DFT results

| compound | space group | case | theory | result |
|---|---|---|---|---|
| O6Ra3Sn2Sr | P-3m1, no. 164 | 119Sn Mössbauer parameters | r²SCAN | δ(Sn) relative to CaSnO3 or SnO2 1.79 mm/s; nuclear quadrupole splitting of Sn 2.05 mm/s; Vzz(Sn) -24.8 ×10²¹ V/m²; Sn quadrupolar asymmetry parameter ηQ 0.00 |
| KSeTeY | R3m, no. 160 | - | r2SCAN+rVV10 | occupied Te 5p band centre relative to the VBM -1.56 eV; Se 4p PDOS per atom integrated over occupied states 4.9; occupied Se 4p band centre relative to the VBM -2.25 eV |
| As6Ca3Ce2U | C2/m, no. 12 | - | r2SCAN+rVV10 | As 4p partial density of states at the Fermi level per eV per As atom 0.010 |
| SrIrPd2Al4 | R-3m | - | r²SCAN | ωp 4.48 eV; rms Fermi velocity ⟨v_F²⟩^(1/2) 5.47 ×10⁵ m/s; ρ0 × λ 15.8 ×10⁻¹⁶ Ω m²; lowest Drude plasma frequency 2.78 eV; maximum Drude plasma frequency 5.12 eV; resistivity × MFP along the best axis 13.0 ×10⁻¹⁶ Ω m² |
| Au4InPd3 | Immm, no. 71 | - | r²SCAN | In 5p PDOS per atom integrated over occupied states 2.0; centroid of the occupied In 5p PDOS (EF = 0) -4.10 eV |
| Br6CeSb | C2/m, no. 12 | - | r2SCAN+rVV10 shifted to the HSE06 gap | n(0) 2.00; high-frequency dielectric constant 3.99; RI at 589 nm 2.05; zero-frequency electronic birefringence Δn(0) 0.096; birefringence value (Δn) at λ = 589 nm 0.114; Abbe number Vd 24 |
| Li2PaSe3 | Immm, no. 71 | - | r2SCAN+rVV10 | electron band mass 3.10 mₑ |
| Rb2S2SeV | C2/m, no. 12 | - | r2SCAN+rVV10 | average volume per atom 30 A^3/atom |